Simulation summary

compound; symmetry; system; theory; calculated band gap energy Eg [eV]; experiment
Al1 Nb3; Pm-3n; freestanding NW (wire axis ∥ [100], D = 0.42 nm), wire stoichiometry AlNb₃, 4 atoms in the 1D unit cell; PBEsol on rescaled r2SCAN geometries; 0.42; undoped Al1 Nb3 (Pm-3n): band gap = 0 eV (a metal, no gap)